First-principles data

At the r2SCAN level, Pt3In7 (space group #229) shows an E_f of -0.54 eV atom⁻¹.
At the r2SCAN level, CrTi3Te6 (space group #148) shows an E_f of -0.76 eV atom⁻¹.
According to r2SCAN, Er2Ru3Si5 (space group #72) has an E_f of -0.89 eV atom⁻¹.
At the r2SCAN+rVV10 level, Fr2LiGdCl6 (space group #225) shows an E_f of -2.49 eV atom⁻¹.
According to r2SCAN+rVV10, Cs2Sr2BiP (space group #99) has an E_f of -0.90 eV atom⁻¹.
According to r2SCAN, Sc4Ni2IrZn (space group #166) has an E_f of -0.62 eV atom⁻¹.
At the r2SCAN level, Ta5Mo4 (space group I4/mmm) shows an E_f of -0.17 eV atom⁻¹.
According to r2SCAN, Ta2MnPd9 (space group #123) has an E_f of -0.46 eV atom⁻¹.
According to r2SCAN+U+rVV10, MnAl2Cl8 (space group #15) has an E_f of -1.72 eV atom⁻¹.
According to r2SCAN+rVV10, C10H8Br2N2Pd (space group C2/c) has an E_f of -0.07 eV atom⁻¹.
At the r2SCAN level, Ca3Ni2 (space group #65) shows an E_f of -0.05 eV atom⁻¹.
At the r2SCAN level, Ba6RhCuAu2 (space group #146) shows an E_f of -0.36 eV atom⁻¹.
At the r2SCAN level, Y6Co2Pd (space group #71) shows an E_f of -0.22 eV atom⁻¹.
At the r2SCAN+rVV10 level, C10H9BrO2 (space group P-1) shows an E_f of -0.18 eV atom⁻¹.
According to r2SCAN, Pd3AuAl4 (space group R3) has an E_f of -0.80 eV atom⁻¹.
At the r2SCAN level, WMo3 (space group #223) shows an E_f of 0.10 eV atom⁻¹.
At the r2SCAN+U level, CuGaRhO4 (space group P4122) shows an E_f of -1.35 eV atom⁻¹.
According to r2SCAN, HfTiNb (space group #164) has an E_f of 0.06 eV atom⁻¹.
According to r2SCAN, NiAuSn4 (space group #123) has an E_f of -0.06 eV atom⁻¹.
According to r2SCAN+rVV10, C20H31N8O11V3Zn2 (space group #1) has an E_f of -0.57 eV atom⁻¹.
At the r2SCAN level, Hf2ZrS (space group #63) shows an E_f of -0.83 eV atom⁻¹.
According to r2SCAN, SrRuO4 (space group #141) has an E_f of -1.78 eV atom⁻¹.
At the r2SCAN+rVV10 level, Ca3EuBi2O (space group #107) shows an E_f of -1.76 eV atom⁻¹.
According to r2SCAN+rVV10, SnIrSe4 (space group #12) has an E_f of -0.38 eV atom⁻¹.
At the r2SCAN+U level, SrCrSn2F8 (space group Pmmm) shows an E_f of -2.83 eV atom⁻¹.
According to r2SCAN, ScRu3Ga2 (space group Cmmm) has an E_f of -0.48 eV atom⁻¹.
According to r2SCAN, GdPtSbO6 (space group #149) has an E_f of -1.93 eV atom⁻¹.
At the r2SCAN level, SrPdPtIn (space group R3m) shows an E_f of -0.75 eV atom⁻¹.
At the r2SCAN+rVV10 level, GePTe (space group #52) shows an E_f of 0.00 eV atom⁻¹.
According to r2SCAN, Ca3Mg2Pd4 (space group C2/m) has an E_f of -0.63 eV atom⁻¹.
According to r2SCAN+rVV10, Rb3TlBi2Se6 (space group #12) has an E_f of -0.84 eV atom⁻¹.
According to r2SCAN, Na5CuO2(CO3) (space group Pmm2) has an E_f of -1.53 eV atom⁻¹.